{"compound": "Eu3InO", "space_group": "Pm-3m", "method": "PBEsol+SOC", "average DOS within approximately ±0.2 eV of the Fermi level [states/eV per atom]": 3.150, "maximum local spin moment [μ_B]": 6.538, "magnitude of the largest atomic orbital magnetic moment [μ_B]": 0.443}
{"compound": "LaScSi", "space_group": "P4/nmm", "method": "mBEEF", "average DOS within approximately ±0.2 eV of the Fermi level [states/eV per atom]": 1.274}
{"compound": "BaPdZn2", "space_group": "R-3m", "method": "OFR2", "average DOS within approximately ±0.2 eV of the Fermi level [states/eV per atom]": 0.602, "⟨v_F⟩ [10⁵ m/s]": 4.851}
{"compound": "GaGeMn", "space_group": "P4/nmm", "method": "GAM", "average DOS within approximately ±0.2 eV of the Fermi level [states/eV per atom]": 0.559, "DOS spin polarization near E_F [%]": -25.61, "maximum local spin moment [μ_B]": 3.283, "experimental value": "ordered moment 1.66 μB (Cu2Sb type, for Mn, M(I) site)"}
{"compound": "IrSb2", "space_group": "Fm-3m", "method": "r2SCAN", "average DOS within approximately ±0.2 eV of the Fermi level [states/eV per atom]": 0.454, "⟨v_F⟩ [10⁵ m/s]": 7.245, "orientationally averaged unscreened plasma frequency [eV]": 5.637, "direction-averaged ρλ [10⁻¹⁶ Ω m²]": 12.75}
{"compound": "Cu2GdIn", "space_group": "Fm-3m", "method": "r²SCAN+SOC", "average DOS within approximately ±0.2 eV of the Fermi level [states/eV per atom]": 0.333, "maximum local spin moment [μ_B]": 6.815, "magnitude of the largest atomic orbital magnetic moment [μ_B]": 0.009}
{"compound": "AgCuRhSi", "space_group": "F-43m", "method": "HSE06", "average DOS within approximately ±0.2 eV of the Fermi level [states/eV per atom]": 0.357, "⟨v_F⟩ [10⁵ m/s]": 9.372, "G_VRH [GPa]": 25.33, "VRH-averaged elastic modulus E [GPa]": 72.49, "C11 [GPa]": 187.1, "C12 [GPa]": 168.6}
{"compound": "Cu5Mg", "space_group": "Cmmm", "method": "HSE06", "average DOS within approximately ±0.2 eV of the Fermi level [states/eV per atom]": 0.240}
{"compound": "rock-salt BP", "method": "r2SCAN", "average DOS within approximately ±0.2 eV of the Fermi level [states/eV per atom]": 0.352, "⟨v_F⟩ [10⁵ m/s]": 11.72, "ΔE relative to the ZB phase [meV/atom]": 1206}
{"compound": "C2VW", "space_group": "R-3m", "system": "cell parameters taken from WTiC2", "method": "vdW-DF3-opt1", "average DOS within approximately ±0.2 eV of the Fermi level [states/eV per atom]": 0.572, "⟨v_F⟩ [10⁵ m/s]": 5.300}
{"compound": "AuHfTi", "space_group": "P4/nmm", "method": "HISS+SOC", "average DOS within approximately ±0.2 eV of the Fermi level [states/eV per atom]": 0.499}
{"compound": "cubic AlPt3", "system": "+1.6% (110) biaxial strain", "method": "HSE06", "average DOS within approximately ±0.2 eV of the Fermi level [states/eV per atom]": 0.555, "⟨v_F⟩ [10⁵ m/s]": 4.589, "strain energy per atom [meV/atom]": 8.973, "mean in-plane normal stress in the tension-positive convention [GPa]": 6.394}